DFT results

Within r2SCAN+rVV10, germanium-antimony-selenium glass (36 at.% Ge, 26 at.% Sb and 38 at.% Se) (remark: a learned potential made the glass) is found to have a density ρ of 5.195 g/cc, an elastic modulus of 30.552 GPa, a mean coordination of 3.047, a mean nearest-neighbour bond distance of 2.584 Å and a formation energy of -0.048 eV/atom.

ZTO glass (Zn:Sn = 76:24) was studied in r2SCAN with HSE06's shift (remark: a learned potential made the glass), where its real part of the refractive index at 633 nm equals 2.093.

Within HSE06, a Hf-on-Sn substitution in ZnSnO₃ glass (mean across sites) (remark: this method missed its lab check; a learned potential made the glass; only 2 of 6 sites gave a value) is found to have a vertical defect level above E_v, charge state 0 to +1 of -0.24 eV and an E_CBM − ε_vert(0→+1) of 2.71 eV.

arsenic-selenium glass (52 at.% As and 48 at.% Se) was studied in a learned potential, where its density ρ equals 4.282 g/cc, its atomic number density equals 33.544 atoms/nm³ and its mean coordination number ⟨r⟩ equals 2.531.

Al-Hf-Ti-O glass (cation ratio Al:Hf:Ti = 56:39:5) was studied in r2SCAN+rVV10 (remark: a learned potential made the glass), where its harmonic specific heat at 100 K equals 0.142 J/g·K, its harmonic specific heat at 150 K equals 0.230 J/g·K, its harmonic specific heat at 200 K equals 0.306 J/g·K, its harmonic specific heat at 250 K equals 0.366 J/g·K, its harmonic specific heat at 300 K equals 0.412 J/g·K and its harmonic specific heat at 400 K equals 0.473 J/g·K.

Within r2SCAN+rVV10, Sn-In-Zn-W-O glass (cation ratio Sn:In:Zn:W = 44:29:17:10) (remark: a learned potential made the glass) is found to have a density ρ of 6.629 g/cc, an elastic modulus of 103.106 GPa, a mean cation coordination number of 5.514, a mean nearest-neighbour bond distance of 2.064 Å and a formation energy of -1.805 eV/atom.

A La-on-Hf substitution in Hf₂Si₂N₂O₅ glass (site average, Fermi energy at the valence band edge, referenced to double hexagonal close-packed La and hexagonal close-packed Hf) was studied in r²SCAN (remark: the same calculation in HSE06 failed its lab check in oxides; a learned potential made the glass), where its formation energy of the defect with charge 0 equals 2.07 eV and its formation energy of the defect with charge -1 equals 2.46 eV.

SiN₀.₄₂₉ glass (mass density 2.450 g cm⁻³) was studied in r²SCAN (remark: a learned potential made the glass), where its static dielectric constant equals 13.460.